Simulation summary

r2SCAN+rVV10 run on I4/mmm Gd2BiO2(103) on R-3m LaCuO2(01-12) (remark: this method failed a lab check: work of separation) finished: work of separation = 1.09 J m-2
r2SCAN+rVV10 run on V(110)/Si-terminated RuSi(111) stack (remark: this method failed its lab check) finished: work of separation = 4.30 J m-2, W_adh (upper limit 2 × metal surface energy) = 4.30 J m-2, wetting angle θ = 62 degrees
r2SCAN+rVV10 run on orthorhombic Nb₃B₄(011)/cubic MgSe(100) interface (remark: this method failed a lab check: work of separation) finished: work of separation = 1.65 J m-2
r2SCAN+rVV10 run on orthorhombic K₂S₃(110)/monoclinic V₂O₅(001) interface finished: work of separation = 0.70 J m-2, closest atomic contact across the interface = 2.77 Å, dipole-induced potential shift at the interface = -3.45 eV
r2SCAN+rVV10 run on cubic CoGa(110)/cubic GaP(110) interface (remark: this method failed a lab check: work of separation) finished: work of separation = 1.58 J m-2
r2SCAN+rVV10 run on orthorhombic perovskite SrRuO₃(100)/tetragonal SnO₂(100) interface (remark: this method failed a lab check: work of separation) finished: work of separation = 2.16 J m-2
r2SCAN+rVV10 run on hexagonal InGaO₃(0001)/monoclinic BiO₂(100) interface finished: work of separation = 1.13 J m-2, closest atomic contact across the interface = 1.84 Å, dipole-induced potential shift at the interface = 1.20 eV
r2SCAN+rVV10 run on L12 VRh₃(100)/TaN(101̄1) [P6̄m2] interface finished: work of separation = 5.09 J m-2, closest atomic contact across the interface = 2.37 Å, Φ(VRh₃) − Φ(TaN) = 0.74 eV
r2SCAN+rVV10 run on W(110)/B-terminated Ta₂B(001) stack finished: work of separation = 6.11 J m-2, W_adh (upper limit 2 × metal surface energy) = 6.11 J m-2, wetting angle θ = 56 degrees, interlayer distance at the interface = 1.38 Å
r2SCAN+rVV10 run on P-3m1 AgScSe2(10-12) on P21/m HfS3(001) finished: work of separation = 0.27 J m-2, closest atomic contact across the interface = 2.92 Å, dipole-induced potential shift at the interface = 0.75 eV
r2SCAN+rVV10 run on Ce(001)/TiN(001) stack finished: work of separation = 2.12 J m-2, W_adh (upper limit 2 × metal surface energy) = 2.12 J m-2, wetting angle θ = 63 degrees, interlayer distance at the interface = 2.51 Å
r2SCAN+rVV10 run on tetragonal V₈N(100)/hexagonal PdTe(101̄0) interface finished: work of separation = 3.04 J m-2, closest atomic contact across the interface = 2.59 Å, Φ(V₈N) − Φ(PdTe) = 0.06 eV
r2SCAN+rVV10 run on marcasite-type NiSb₂(101)/β′-TaRu(101) interface finished: work of separation = 2.77 J m-2, closest atomic contact across the interface = 2.57 Å, Φ(NiSb₂) − Φ(TaRu) = -0.01 eV
r2SCAN+rVV10 run on monoclinic TaAs₂(201̄)/SiO₂(001) [I4̄2d] interface (remark: this method failed a lab check: work of separation) finished: work of separation = 1.32 J m-2
r2SCAN+rVV10 run on wurtzite-derived Mg₂PN₃(100)/hexagonal BeO(0001)A interface finished: work of separation = 1.67 J m-2, closest atomic contact across the interface = 1.63 Å, dipole-induced potential shift at the interface = -0.07 eV
r2SCAN+rVV10 run on cubic LaMg(100)/tetragonal SnO(001) interface (remark: this method failed a lab check: work of separation) finished: work of separation = 0.93 J m-2